Simulation summary

Compound	Space group	Case	Theory	Remark	Lowest plasmon resonance energy (max-conductivity or avg. polarization) [eV]
hexagonal PdMg<sub>2</sub>	P6<sub>2</sub>22	-	r2SCAN, for the best-conducting or the mean polarisation	-	10.02
purple plague (AuAl2)	Fm-3m	-	r2SCAN, for the best-conducting or the mean polarisation	-	2.23
trigonal AlAg<sub>2</sub>O<sub>2</sub>	P-3m1	-	r2SCAN, for the best-conducting or the mean polarisation	above a zero of ε1 at 0.83 eV that is too damped to count	22.65
orthorhombic TaSn<sub>3</sub>O<sub>8</sub>	Immm	wavelength: 633, thickness: 10	r2SCAN, for the best-conducting or the mean polarisation	above a zero of ε1 at 0.31 eV that is too damped to count	16.46
Hf7C5Cl4	P-3m1	-	r2SCAN, for the best-conducting or the mean polarisation	above a zero of ε1 at 1.90 eV that is too damped to count	21.55
tetragonal TiBiY<sub>4</sub>Te<sub>4</sub>	I4/m	wavelength: 633, thickness: 10	r2SCAN, for the best-conducting or the mean polarisation	above a zero of ε1 at 1.67 eV that is too damped to count	15.82
hexagonal Nd<sub>3</sub>SrTe<sub>4</sub>	P6<sub>3</sub>mc	-	r2SCAN, for the best-conducting or the mean polarisation	above a zero of ε1 at 1.97 eV that is too damped to count	14.83
tetragonal TcMoFeBa<sub>3</sub>O<sub>9</sub>	P4mm	wavelength: 555, thickness: 200	r2SCAN, for the best-conducting or the mean polarisation	-	0.85